Calculated properties

At the HSE level, orthorhombic IrRu<sub>5</sub>Ti<sub>6</sub> (001) in Immm (6.5 Å thick film) shows a density of states within about 0.2 eV of the Fermi level of 0.529 states/eV per atom.

According to rev-vdW-DF2, the (100) surface of HfRhAl in Pnma (12.6 Å film) (remark: doubtful: it includes the strain energy of another functional's geometry) has a surface energy of 2.16 J/m2.